DFT results

FeMnYGe₂ [#119] / HISS / magnetic moment 1.21 μB per atom